First-principles data

Formula & Space group & Case & Functional & Remark & Volume [Å³ per atom] \\
\hline
Ir5Pt & Cmmm & -1% biaxial strain in the (001) plane & HSE12s & - & 13.9 \\
K2TaSBr5 & I4mm & - & DFT (r2SCAN) & - & 31.5 \\
ZrNb$_{5}$N$_{6}$ & P-6m2 & - & MACE-MPA-0 (machine-learned potential) & - & 11.0 \\
K2O4RbRe & No. 82 & under an applied pressure of 5 GPa & DFT (PBEsol) & - & 16.8 \\
NaIF6 & R-3 & - & SevenNet-0 (machine-learned potential) & doubtful: it relaxed to a cell whose proportions differ from the given one's by over 8% & 15.8 \\
RhZn$_{2}$In & I-4m2 & - & HISS & - & 15.3 \\
Ga$_{5}$Al$_{2}$P$_{3}$Sb$_{4}$ & R3m & P = 3 GPa & PET-OMAD-S+D3(BJ) (machine-learned potential) & - & 23.0 \\
Cu$_{3}$AgIn & Cm & P = 20 GPa & vdW-DF3-opt1 & - & 12.8 \\
Pd4AuIn & C2/m & at 12 GPa & PET-MAD-S 1.6 (machine-learned potential) & - & 15.0 \\
Ir$_{2}$MnGa & P4/mmm & - & DFT (r2SCAN) & - & 13.9 \\
BaGe$_{2}$Sn$_{3}$ & P6/mmm & - & SevenNet-0 (machine-learned potential) & - & 29.0 \\
BaSrBeAs2 & Cmc21 & - & DFT (r2SCAN) & - & 29.0 \\
H$_{4}$MgCdO$_{4}$ & P1 & - & DFT (PBEsol) & - & 8.8 \\
InAl$_{4}$P$_{4}$Sb & R3m & -3% strain applied along the [11-20] axis & GAM & - & 23.0 \\
MgCu2SnTeSe3 & Cm & - & SOGGA11-X & - & 26.2 \\
YScGe$_{2}$O$_{7}$ & C2 & - & SevenNet-l3i5 (machine-learned potential) & - & 13.5 \\